First-principles data

PbTe<sub>2</sub> (Pa-3), (001)-oriented surface, 15.3 Å film by hybrid DFT (HSE06) => calculated minimum direct band gap 1.134 eV
ScTi<sub>7</sub>Mo<sub>2</sub>Al<sub>6</sub> (C2) by hybrid DFT (HSE06) => formation energy from the elements -0.4 eV/atom
Nb<sub>5</sub>Ru<sub>3</sub> (P4/mmm), (110)-oriented surface, 6.7 Å film by DFT (r2SCAN) => vacuum work function 4.3 eV
Mg2Au3AgHg3 (Cm) by DFT (r2SCAN) => mean density of states in a window of roughly ±0.4 eV centred on E<sub>F</sub> 0.244 states/eV per atom